Calculated properties

Crystal	Space group	Theory	Average frequency weighted by the Ba partial VDOS [cm-1]	Average frequency weighted by the Ag partial VDOS [cm-1]	Average frequency weighted by the As partial VDOS [cm-1]
Ba2AgAs	Fm-3m	r²SCAN+rVV10	73	61	101